DFT results

Calculations on BiLiS₂ (space group R-3m) ((0001)-plane biaxial strain: -0.75%) with PBEsol yield an E_strain of 0.841 meV per atom and a mean in-plane stress (negative in compression) of -0.837 GPa.